First-principles data

According to PBEsol on HSE06 geometries, a substitutional chromium impurity at the aluminum site (Cr_Al) in 2H-AlN (charge -2, spin 5/2, about C3v symmetry, nucleus: Al with 4 N at 1.82 to 1.92 Å, 3.0 Å from the atom with the most spin, mean of 3 alike) (remark: the isotropic part lacks core polarization) has an isotropic ²⁷Al HFCC of 2.61 MHz and a ²⁷Al dipolar hyperfine coupling b (A∥ = a_iso + 2b) of 0.52 MHz.
At the DD-PBE0 on HSE06 geometries level, a substitutional beryllium impurity at the aluminum site (Be_Al) in sapphire (Al2O3) (charge 0, spin 1/2, about C1 symmetry, nucleus: Al with 6 O at 1.82 to 1.97 Å, 1.87 Å from the atom with the most spin) (remark: the isotropic part lacks core polarization) shows an isotropic ²⁷Al HFCC of -25.5 MHz and a ²⁷Al dipolar hyperfine coupling b (A∥ = a_iso + 2b) of 1.26 MHz.